First-principles data

* free-standing wz-GaN(10-10) (bulk space group P6_3mc, thickness of 6 cation layers), 2×1 supercell, 1 H2O adsorbed on each surface per 33 Å² cell: r2SCAN+rVV10 (remark: not checked against measurements) mean cation q_Bader (cation layer 1 from the surface, two-face average) 1.65 e, mean cation q_Bader (cation layer 2 from the surface, two-face average) 1.62 e, mean cation q_Bader (cation layer 3 from the surface, two-face average) 1.62 e
* isolated slab with 6 metal-atom layers built from bulk P21/c Hf0.5Zr0.5O2 in the (100) orientation, Hf/Zr/Hf/Zr plane sequence, 2 O replaced per side per 27 Å² cell, with 2 F for every O removed: r2SCAN+rVV10 (remark: not checked against measurements) mean cation q_Bader (cation layer 1 from the surface, two-face average) 2.76 e, mean cation q_Bader (cation layer 2 from the surface, two-face average) 2.68 e, mean cation q_Bader (cation layer 3 from the surface, two-face average) 2.67 e
* substrate-free HfO2 film with a thickness of 6 cation layers, cut parallel to the (010) plane of the polar Pca21 crystal, P ∥ c, 4 H2O(ads) per face, 26 Å² cell: r2SCAN+rVV10 (remark: not checked against measurements) mean cation q_Bader (cation layer 1 from the surface, two-face average) 2.66 e, mean cation q_Bader (cation layer 2 from the surface, two-face average) 2.66 e, mean cation q_Bader (cation layer 3 from the surface, two-face average) 2.66 e
* substrate-free ZrO2 film with a thickness of 6 cation layers, cut parallel to the (001) plane of the polar Pca21 crystal, polar axis along c, under -1.5% biaxial strain, clean surfaces labeled by the as-cut polarization: r2SCAN+rVV10 (remark: not checked against measurements; the film left that phase as it relaxed, and what it became depends on the search) cation Bader charge averaged over cation layer 1 (layer 1 at the positive polar face) 2.60 e, cation Bader charge averaged over cation layer 2 (layer 1 at the positive polar face) 2.67 e, cation Bader charge averaged over cation layer 3 (layer 1 at the positive polar face) 2.68 e, cation Bader charge averaged over cation layer 4 (layer 1 at the positive polar face) 2.68 e, cation Bader charge averaged over cation layer 5 (layer 1 at the positive polar face) 2.67 e, cation Bader charge averaged over cation layer 6 (layer 1 at the positive polar face) 2.60 e